{"compound": "HfCoGe", "space_group": "Pnma, #62", "system": "(001) plane strained biaxially by +2.4%", "method": "BLYP", "remark": "doubtful: the average over energy may be far from the value at the Fermi level itself, and can even change the other way", "density of states within about 0.4 eV of the Fermi energy [states/eV per atom]": 0.709}
{"compound": "Pb5Sn2Se7", "space_group": "Immm, #71", "system": "Immm ordering, 43% unlike pairs", "method": "BLYP", "remark": "doubtful: it includes the strain energy of another functional's geometry", "formation energy [eV per atom]": -0.58}
{"compound": "FeCo3Pt", "space_group": "P21/m", "system": "+1.5% biaxial strain in the (001) plane, other dimensions held", "method": "EAM (force field)", "energy difference ΔE with respect to the unstrained lattice [meV per atom]": 6.144, "⟨σ∥⟩ (tension positive) [GPa]": 5.435}
{"compound": "LaScOTe2", "space_group": "P4/nmm, #129", "method": "r²SCAN", "calculated band gap Eg [eV]": 0.00}
{"compound": "PbSnCdTe3", "space_group": "Imm2, #44", "method": "PET-OMat-S (machine-learned potential)", "softest optical mode frequency at q = 0 (negative if unstable) [cm-1]": -39.79}
{"compound": "ZrNbSi2Bi2", "space_group": "P4mm", "system": "-2.4% uniaxial strain along [001]", "method": "r²SCAN", "average transverse strain [%]": 0.688}
{"compound": "GeClI", "space_group": "Pnma", "system": "on the lattice of SnClI", "method": "LDA", "conduction-band effective mass [m₀]": 0.46}
{"compound": "ordered NiGe0.5Si0.5", "space_group": "P4/nmm, #129", "method": "LDA", "volume [Å³/atom]": 11.9}
{"compound": "Cs2BaPb2Te4", "space_group": "C2/m, #12", "method": "r²SCAN", "formation energy [eV per atom]": -1.13}
{"compound": "Pt3SSe5", "space_group": "P31m", "system": "+1.5% uniaxial strain along [11-20], other dimensions held", "method": "LDA", "calculated band gap Eg [eV]": 0.00}
{"compound": "AgAu7CuSn2", "space_group": "Cm, #8", "method": "vdW-DF3-opt2", "density of states within about 0.4 eV of the Fermi energy [states/eV per atom]": 0.322}
{"compound": "RuNiAl", "space_group": "P3m1, #156", "system": "fixed CoNiAl cell", "method": "HSE06", "calculated band gap Eg [eV]": 0.00}